## CrW<sub>3</sub>C<sub>2</sub>N<sub>2</sub> (P-6m2, No. 187)
vdW-DF-cx results
calculated band gap: 0.0 eV

## LaCuOSe (P4/nmm, No. 129)
HSE06 hybrid DFT results
calculated band gap: 2.8 eV
lab value: band gap = 2.8 eV (ZrCuSiAs type)

## BiSbS3 (C2/m), on the lattice of BiSbSe3
GW (G₀W₀@HSE06) results
calculated band gap: 1.7 eV

## HfZr<sub>2</sub>CrC<sub>4</sub> (P-1, No. 2), P-1 ordering
r2SCAN meta-GGA results
calculated band gap: 0.0 eV

## MgGa<sub>2</sub>SnN<sub>4</sub> (Pmm2, No. 25)
DFT (PBEsol) results
calculated band gap: 0.4 eV

## Pt<sub>2</sub>Cu<sub>3</sub>Al<sub>5</sub> (P4/mmm, No. 123)
r2SCAN meta-GGA results
calculated band gap: 0.0 eV

## BeZnSeTe (Pmm2, No. 25), -3% (010) biaxial strain, out-of-plane dimension fixed
DD-r2SCANH+SOC results
calculated band gap: 2.3 eV

## C<sub>3</sub>I<sub>3</sub>N<sub>3</sub> (R-3c, No. 167), at 4.5 GPa
HSE06+D3 results
calculated band gap: 3.1 eV

## Ge<sub>5</sub>Si<sub>8</sub>C (R3m, No. 160), -3% (0001) biaxial strain, out-of-plane dimension fixed
r2SCAN+rVV10 results
calculated band gap: 0.0 eV

## Na3AuTe2 (I4132, cubic)
r2SCAN meta-GGA results
calculated band gap: 2.6 eV

## BaSrLaFeO<sub>6</sub> (F-43m, No. 216)
PBEsol+SOC results
remark: not the ground state
calculated band gap: 0.4 eV

## GaAl<sub>4</sub>As<sub>2</sub>Sb<sub>3</sub> (I-4m2, No. 119), -1% isotropic strain within the (001) plane
AK13 results
calculated band gap: 1.7 eV

## Li<sub>8</sub>Ge (I4/mmm, No. 139)
HSE06 hybrid DFT results
calculated band gap: 0.0 eV

## Ca<sub>3</sub>LuNP<sub>2</sub> (Immm, No. 71)
HSEsol results
calculated band gap: 1.1 eV

## COSe (R3m, No. 160), using the COS cell parameters
DD-PBE0 results
calculated band gap: 6.7 eV

## NbMn<sub>4</sub>Co (F-43m, No. 216)
DFT (PBEsol) results
calculated band gap: 0.0 eV